DFT results

In2AuAgO4 in P-6m2 by r²SCAN -> incompressibility 133 GPa